bare NiSi(010), in the setting Pnma, whose b is the shortest axis, surface Ni atom (bonded to 4 Si, and to O of the adsorbate; 0.1 Å above the adsorbate-free surface's top heavy atom) beside intact adsorbed Si(OEt)4, coverage 0.44 per nm² | r²SCAN ΔSCF on r²SCAN+rVV10 geometries (remark: its lab check passed, but had no case like this; the thin slab distorts; the surface is metastable, as it has a lower form; its calibration, in a metal, may not carry over) | EB(Ni 2p3/2) (EF = 0, calibrated to one experimental line) 852.90 eV